Calculations on a (10-1)-oriented double perovskite tricalcium tungstate surface with r2SCAN+rVV10 yield a specific surface energy of 1.3 J m-2.

With PBEsol, we obtain for ScCrMn (Amm2) a net spin moment of 0.0 μB/atom.

Calculations on silicon monoselenide (SiSe) (Cmc21) with HSE06 yield a theoretical minimum vertical gap between the valence and conduction bands of 0.99 eV and a theoretical band gap including spin-orbit coupling of 0.90 eV.

With r2SCAN, we obtain for VAl2 (I41/amd) a shear modulus μ of 90 GPa and a Young's modulus E of 221 GPa.

Calculations on Ca4Ti3SnSi4O20 (P-1) (temperature: 300) with Boltzmann equation in PBEsol yield an average lattice thermal conductivity at 300 K from the Boltzmann transport equation (PBEsol) of 2.14 W/mK, a lattice thermal conductivity along the least conductive direction at 300 K (BTE, PBEsol) of 1.87 W/mK, a κ_L,max/κ_L,min at 300 K from the PBEsol phonon BTE of 1.23, an average phonon linewidth-to-frequency ratio at 300 K from the Boltzmann transport equation with PBEsol of 4.90 % and a coherence fraction κ_C/κ_L at 300 K (PBEsol, BTE) of 40.00 %.

With r2SCAN, we obtain for TmCoGe (Pnma) a density of 9.80 g/cm^3, a decomposition energy (negative if stable) of -6 meV/atom and a N(E_F) of 0.38 per eV per atom.

Calculations on Hf2Ta2C3 (C2/m) with r2SCAN yield a density of 13.48 g/cm^3, a decomposition energy (negative if stable) of 39 meV/atom, an atomisation energy per atom of 8.24 eV/atom and a N(E_F) of 0.28 per eV per atom.

Calculations on MnFe3O5 (Cmcm) with r2SCAN+U with the gap of HSE06, with independent particles yield a k (film, λ = 248 nm) of 1.06 and a real part of the film's complex refractive index at 248 nm of 2.14.